Simulation summary

tetragonal rutile SnO₂, (100) facet, 4.8 Å thick layer
functional: HSE06@PBE
calculated band-gap energy: 3.26 eV
experiment: SnO2 (P42/mnm): band gap 3.6 eV (n-type)